anatase-phase TiO2 with 2 Er substituted for Ti and 1 O atom removed in a cell of 8 formula units, lowest-energy arrangement identified, zero stress, space group P1, ideal anatase setting with a ≤ b, monodomain, clamped (constant-strain) response at 0 K
functional: LDA
remark: the same calculation in r2SCAN+rVV10 missed its lab check; the anatase cell is probably only metastable
ΔPb from 0 to 1 MV/cm (E ∥ b, softer sense): 2.05 μC/cm2
charged energy density for a b-axis field of 1 MV/cm with the dielectrically softer polarity: 1.03 J/cm³